trigonal Y2GeCl2 [No. 164] was studied in rVV10, where its frequency of the lowest Γ-point optical mode (negative values denote imaginary frequencies) equals 97.47 1/cm.
Within PET-OMat-S (machine-learned potential), tetragonal Nb2MoZn [No. 123] is found to have a frequency of the lowest Γ-point optical mode (negative values denote imaginary frequencies) of 125.5 1/cm.
B5P2AsSb2 [C2] was studied in PET-MAD-S 1.6 (machine-learned potential), where its frequency of the lowest Γ-point optical mode (negative values denote imaginary frequencies) equals 162.3 1/cm.
monoclinic Ti3MoN2 [No. 12] was studied in PET-MAD-S 1.6 (machine-learned potential), where its frequency of the lowest Γ-point optical mode (negative values denote imaginary frequencies) equals 127.5 1/cm.